First-principles data

When ErCd2 (P6/mmm, hexagonal) is calculated with DFT (r2SCAN), the position of the reflectivity dip is 490 nm and the minimum reflectance of the dip is 41 %.
When TiNbNi2Si4 (P4mm, tetragonal) is calculated with DFT (r2SCAN), the position of the reflectivity dip is 400 nm and the minimum reflectance of the dip is 45 %.
We ran DFT (r2SCAN) on Sr2Pt3 (Cmce) and found that its position of the reflectivity dip is 640 nm and its minimum reflectance of the dip is 43 %.
When Hf3ZrRh2 (P4mm, tetragonal) is calculated with DFT (r2SCAN), the position of the reflectivity dip is 720 nm and the minimum reflectance of the dip is 52 %.
When NiPtTe2 (P3m1, trigonal) is calculated with r²SCAN+rVV10, the position of the reflectivity dip is 440 nm and the minimum reflectance of the dip is 28 %.
When LaPdAl (P-62m, hexagonal) is calculated with DFT (r2SCAN), the position of the reflectivity dip is 620 nm and the minimum reflectance of the dip is 53 %.
When SmNiGa2 (Cmmm) is calculated with DFT (r2SCAN), the position of the reflectivity dip is 400 nm and the minimum reflectance of the dip is 35 %.
When Sr2Zn3In4Ga (P-4m2, tetragonal) is calculated with DFT (r2SCAN), the position of the reflectivity dip is 490 nm and the minimum reflectance of the dip is 55 %.